DFT results

1. LaLuCu2O2Se2 [No. 99], -1% biaxial strain parallel to (100): r2SCANh calculated smallest direct gap 2.163 eV
2. wurtzite-derived Mg2PN3: mBJ calculated smallest direct gap 6.025 eV